Simulation summary

Crystal  Symmetry  Functional  Remark  Result
CoFe4 intermetallic  C2/m, #12  MS-B86bl  -  density of states within about 0.4 eV of the Fermi level 0.995 states/eV per atom; spin polarisation near the Fermi level 11.88 %; largest spin moment on one atom 1.588 μB
CaNbO3 (calcium niobium oxide)  R-3c, #167  DFT-HSE06  doubtful: it includes the strain energy of another functional's geometry  formation energy -2.82 eV per atom